Compound  Space group  Case  Theory  Result
Ga5Ge  Cmmm  -  DFT (r2SCAN)  mean density of states in a window of roughly ±0.2 eV centred on E_F 0.343 states/eV per atom
LaPd4Sn2 (101) surface  I4/mcm  14.6 Å film  DFT-PBEsol  mean density of states in a window of roughly ±0.2 eV centred on E_F 0.519 states/eV per atom
MoCo5 (10-10) surface  P-62m  15.1 Å film  HSEsol  mean density of states in a window of roughly ±0.2 eV centred on E_F 0.351 states/eV per atom; spin polarization near the Fermi level 22.13 %; largest on-site spin moment 2.080 μ_B
SrNi2Ge (11-20) surface  R-3m  8.2 Å film  DFT (r2SCAN)  mean density of states in a window of roughly ±0.2 eV centred on E_F 0.758 states/eV per atom
Mg2IrAl3 (10-10) surface  P6_3/mmc  13.6 Å film  r²SCAN+D3(BJ)-ATM  mean density of states in a window of roughly ±0.2 eV centred on E_F 0.383 states/eV per atom
PtAg3Zn4  -  (110) film, about 8 Å thick, with Cu for the outermost Ag  GAM  mean density of states in a window of roughly ±0.2 eV centred on E_F 0.309 states/eV per atom
Ta7Ir6 (10-11) surface  R-3m  4.5 Å film  DFT (r2SCAN)  mean density of states in a window of roughly ±0.2 eV centred on E_F 1.125 states/eV per atom
triclinic IrTe2 (001) surface  P-1  8.5 Å film  optB88-vdW  mean density of states in a window of roughly ±0.2 eV centred on E_F 0.730 states/eV per atom